Calculated properties

Q: What does r2SCAN give for Se-site As (As_Se) in zinc-blende ZnSe (F-43m, #216) (charge -1)?
A: The As-Zn bond length (4 nearest Zn atoms) is 2.36 Å and the k_stretch(As–Zn) for the 4 nearest Zn atoms is 7.1 eV/Å².